Calculated properties

crystal	system	theory	remark	result
amorphous SiO₂ surface bearing 4.1 OH groups per nm²	MoCl5 adsorbed on a full inhibitor layer of octylphosphonic acid (bound by OctPO3H2 + OH* → PC8H18O3* + H2O; 4.1 per nm²), 1.45 nm² surface unit cell	HSE06-D3(BJ)//r2SCAN+rVV10	not checked against measurements; one patch of a glass that a learned potential made; the slab has a lower form	molecular adsorption energy (negative if bound) -0.64 eV
a-Si₃N₄ slab terminated by NH₂ (4.3 nm⁻²) and NH (4.3 nm⁻²)	reaction N-H* + Hf(NMe2)4 → N-Hf(NMe2)3* + HNMe2 (Hf(NMe2)4 = tetrakis(dimethylamido)hafnium) at a full inhibitor layer of 1,2-ethanedithiol (bound by ethanedithiol + NH2* → C2H5S2* + NH3; 3.4 per nm²), in-plane cell area 1.16 nm², pressure of the gas 10 Pa	transition-state theory on rev-vdW-DF2//r2SCAN+rVV10	not checked against measurements; an unconfirmed saddle; its edge-sharing tetrahedra may be unusually reactive; one patch of a glass that a learned potential made; the reference layer relaxed to a lower form; the separated products may be too high; the slab has a lower form; with estimated vibrations	log10 of the net rate per site in s⁻¹, ignoring competing reactions (150 °C) -24.7; log10 of the net rate per site in s⁻¹, ignoring competing reactions (250 °C) -21.2; log10 of the net rate per site in s⁻¹, ignoring competing reactions (350 °C) -18.9
clean Mo(110)	reaction MoO2Cl2 → MoOCl2* + O* at a full inhibitor layer of (dimethylamino)dimethyl(octyl)silane (bound by SiMe2(nOct)(NMe2) → SiC12H28N* + ½ H2; 2.6 per nm²), in-plane cell area 1.54 nm², pressure of the gas 10 Pa	transition-state theory on r2SCAN+rVV10	not checked against measurements; from a constrained structure, not a true saddle; the adsorbed precursor is ionized, so this holds only at about one per cell; the top may be a constrained point on the way into the layer; with estimated vibrations	Arrhenius activation energy of the reaction from the adsorbed state (400 °C) 0.77 eV; log10 of the prefactor of the reaction from the adsorbed state in s⁻¹ (400 °C) 11.8; log10 of the rate constant of the reaction from the adsorbed state in s⁻¹ (400 °C) 6.1
clean Ru(0001)	reaction [C2H5O]* + RuCp2 → C5H5* + [C2H5O]Ru(C5H5) (RuCp2 = bis(cyclopentadienyl)ruthenium) at a full inhibitor layer of ethanol (bound by EtOH → C2H5O* + ½ H2; 5.7 per nm²), in-plane cell area 1.57 nm², pressure of the gas 10 Pa	transition-state theory on rev-vdW-DF2//r2SCAN+rVV10	not checked against measurements; a lower path may exist; from a constrained structure, not a true saddle; with estimated vibrations	log10 of the rate constant of the reaction from the adsorbed state in s⁻¹ (250 °C) -21.7
TiN(111), with a full layer of F in the places of the next N	reaction F* + MoCl5 → Cl* + MoFCl4, 0.93 nm² cell, gas at 10 Pa	transition-state theory on r2SCAN+rVV10	not checked against measurements; with estimated vibrations	Arrhenius activation energy of desorption of the gaseous product (250 °C) 1.04 eV; log10 of the prefactor of desorption of the gaseous product in s⁻¹ (250 °C) 17.9; log10 of the rate constant of desorption of the gaseous product in s⁻¹ (250 °C) 7.9
clean Cu(111)	reaction [C2H3O2]* + HfI4 → I* + [C2H3O2]HfI3* at a full inhibitor layer of acetic acid (bound by AcOH → C2H3O2* + ½ H2; 6.7 per nm²), in-plane cell area 1.48 nm², pressure of the gas 10 Pa	transition-state theory on r2SCAN+rVV10	not checked against measurements; a product has no bond to the surface, and might desorb; from a constrained structure, not a true saddle; the top may be a constrained point on the way into the layer; with estimated vibrations	log10 of the reverse rate constant in s⁻¹ (250 °C) -2.2
amorphous HfO₂ surface bearing 6.7 OH groups per nm²	reaction O-[C3H9Si]* + ZrCl4 → O-ZrCl3* + [C3H9Si]Cl at a full inhibitor layer of (dimethylamino)trimethylsilane (bound by SiMe3(NMe2) + H* → SiC3H9* + C2H7N; 2.5 per nm²), less one molecule per cell,, in-plane cell area 1.19 nm², pressure of the gas 10 Pa	transition-state theory on HSE06-D3(BJ)//r2SCAN+rVV10	not checked against measurements; one patch of a glass that a learned potential made; with estimated vibrations	log10 of the net rate per site in s⁻¹, ignoring competing reactions (150 °C) -15.0; log10 of the net rate per site in s⁻¹, ignoring competing reactions (250 °C) -9.7; log10 of the net rate per site in s⁻¹, ignoring competing reactions (350 °C) -6.0
clean W(110)	reaction Mo(MeCp)(CO)2(NO) → O* + C8H7MoNO2* (Mo(MeCp)(CO)2(NO) = dicarbonyl(methylcyclopentadienyl)(nitrosyl)molybdenum) at a full inhibitor layer of butanethiol (bound by BuSH → C4H9S* + ½ H2; 6.1 per nm²), 1.48 nm² surface unit cell	r2SCAN+rVV10	not checked against measurements; a structure isn't fully relaxed; from a constrained structure, not a true saddle; the inhibitors move aside, over an unknown barrier	transition-state energy (relative to the separated reactants) 4.25 eV; activation barrier (from the adsorbed state) 4.67 eV
bare c-TaN(100) (distorted)	reaction Ru(EtCp)2 → Ru(EtCp)* + EtCp* (Ru(EtCp)2 = bis(ethylcyclopentadienyl)ruthenium), 1.54 nm² surface unit cell	optB88-vdW//r2SCAN+rVV10	r2SCAN+rVV10 missed its lab check on barriers; a higher saddle may lie on the way; a structure isn't fully relaxed; its electronic state is in doubt; the ideal slab's distortion is peculiar to this cell; the saddle may be that of another motion	activation barrier (from the adsorbed state) 0.84 eV; transition-state energy (relative to the separated reactants) -0.25 eV
bare Rh(111)	reaction Ru(EtCp)2 → C14H17Ru* + H* (by C-H scission; Ru(EtCp)2 = bis(ethylcyclopentadienyl)ruthenium) at a full inhibitor layer of (dimethylamino)trimethylsilane (bound by SiMe3(NMe2) → SiC5H14N* + ½ H2; 2.0 per nm²), 0.99 nm² cell, gas at 10 Pa	transition-state theory on rev-vdW-DF2//r2SCAN+rVV10	not checked against measurements; its electronic state is in doubt; r2SCAN+rVV10's magnetism here may be an artefact; with estimated vibrations	log10 of the reverse rate constant in s⁻¹ (250 °C) 6.7; log10 of the reaction probability per collision (250 °C) -5.5
disordered RuO₂ layer on Ru(0001), with 3.8 OH per nm² (a model of ruthenium's native oxide)	reaction O-H* + Zr(NMe2)4 → O-Zr(NMe2)3* + HNMe2 (Zr(NMe2)4 = tetrakis(dimethylamido)zirconium), in-plane cell area 1.57 nm², pressure of the gas 10 Pa	transition-state theory on rev-vdW-DF2//r2SCAN+rVV10	this method missed its lab check on sticking probabilities; its electronic state is in doubt; one patch of a glass that a learned potential made	log10 of the reverse rate constant in s⁻¹ (250 °C) 10.6; log10 of the reaction probability per collision (250 °C) 0.0
Si₀.₅Ge₀.₅(100) with OH on each dimer's Si and H on its Ge, on alternate sides of the row	reaction O-H* + MoOCl4 → O-MoOCl3* + HCl, 1.22 nm² surface unit cell	HSE06-D3(BJ)//r2SCAN+rVV10	r2SCAN+rVV10 missed its lab check on barriers; an electron probably moves on adsorption; its electronic state is in doubt; one random arrangement of the alloy	activation barrier (from the adsorbed state) 0.79 eV
clean Co(0001)	reaction MoCl5 → MoCl5* (between the inhibitors) at a full inhibitor layer of butanal (bound by butanal → C4H7O* + ½ H2; 6.1 per nm²), less one molecule per cell,, 1.47 nm² surface unit cell	optB88-vdW//r2SCAN+rVV10	not checked against measurements; the inhibitors move aside, over an unknown barrier; the reference layer relaxed to a lower form; the top may be a constrained point on the way into the layer	transition-state energy (relative to the separated reactants) -0.77 eV
H-terminated 4H-SiC(0001) (one H per surface Si atom)	reaction Si-H* + Hf(NEtMe)4 → Si-NEtMe* + HfH(NEtMe)3 (Hf(NEtMe)4 = tetrakis(ethylmethylamido)hafnium), 1.56 nm² surface unit cell	rev-vdW-DF2//r2SCAN+rVV10	r2SCAN+rVV10 missed its lab check on barriers; a lower path may exist; on the hexagonally stacked one of this polytype's two terraces	activation barrier (from the adsorbed state) 2.63 eV; transition-state energy (relative to the separated reactants) 2.00 eV
amorphous MoO3 with 4.1 OH per nm² (a model of molybdenum's native oxide)	MoO2Cl2 adsorbed on a full inhibitor layer of bis(dimethylamino)dimethylsilane (bound by SiMe2(NMe2)2 + H* → SiC4H12N* + C2H7N; 2.0 per nm²), 1.46 nm² cell	transition-state theory on r2SCAN+rVV10	not checked against measurements; one patch of a glass that a learned potential made; with estimated vibrations	Arrhenius activation energy of molecular desorption (400 °C) 0.74 eV; log10 of the prefactor of molecular desorption in s⁻¹ (400 °C) 18.1; log10 of the rate constant of molecular desorption in s⁻¹ (250 °C) 11.0; log10 of the rate constant of molecular desorption in s⁻¹ (400 °C) 12.6
OH/H-terminated Si(100)-(2×1) (one of each per dimer, all OH on the same side of the dimer row)	reaction O-H* + HfCp(NMe2)3 → O-Hf(NMe2)3* + CpH (HfCp(NMe2)3 = (cyclopentadienyl)tris(dimethylamido)hafnium), 1.18 nm² surface unit cell	HSE06-D3(BJ)//r2SCAN+rVV10	r2SCAN+rVV10 missed its lab check on barriers; a higher saddle may lie on the way; a lower path may exist	activation barrier (from the adsorbed state) 1.11 eV; transition-state energy (relative to the separated reactants) 0.06 eV
hydroxylated w-ZnO(0001) with 5.6 bridging OH nm⁻²	reaction O-H* + HfCl4 → O-HfCl3* + HCl at a full inhibitor layer of (dimethylamino)trimethylsilane (bound by SiMe3(NMe2) + H* → SiC3H9* + C2H7N; 2.8 per nm²), less one molecule per cell,, in-plane cell area 1.44 nm², pressure of the gas 10 Pa	transition-state theory on r2SCAN+rVV10	not checked against measurements; from a constrained structure, not a true saddle; the polar slab has an unscreened field; the products lie above the transition state; with estimated vibrations	log10 of the net rate per site in s⁻¹, ignoring competing reactions (150 °C) -0.8; log10 of the net rate per site in s⁻¹, ignoring competing reactions (250 °C) 2.4; log10 of the net rate per site in s⁻¹, ignoring competing reactions (350 °C) 3.9
wurtzite CoO(0001) with 5.7 bridging OH per nm² (a model of native cobalt oxide)	reaction Ru(tmm)(CO)3 → Ru(tmm)(CO)2* + CO (Ru(tmm)(CO)3 = tricarbonyl(trimethylenemethane)ruthenium) at a full inhibitor layer of aniline (bound by aniline + OH* → C6H6N* + H2O; 3.6 per nm²), less one molecule per cell,, 1.40 nm² surface unit cell	HSE06-D3(BJ)//r2SCAN+rVV10	not checked against measurements; from a constrained structure, not a true saddle	transition-state energy (relative to the separated reactants) 1.38 eV; activation barrier (from the adsorbed state) 2.13 eV; shift of the transition-state energy by the inhibitor (inhibited less uninhibited surface, each at its best site) 0.20 eV
bare Co(0001) versus amorphous SiO2 with 4.1 OH per nm²	initial uptake of bis(tert-butylimido)bis(dimethylamido)molybdenum with no inhibitor, precursor at 10 Pa	transition-state theory on optB88-vdW//r2SCAN+rVV10 (no better than guessing on published processes)	r2SCAN+rVV10 missed its lab check on sticking probabilities; first steps on ideal surfaces, not a film's selectivity; one patch of a glass that a learned potential made; the slab has a lower form; this approach missed its lab check on selectivity; uptake on Co(0001) may be too high; uptake on SiO2 may be too high	log10 of the uptake rate on Co(0001) over that on SiO2 (150 °C) 0.0; log10 of the uptake rate on Co(0001) over that on SiO2 (250 °C) 0.0; log10 of the uptake rate on Co(0001) over that on SiO2 (350 °C) 0.0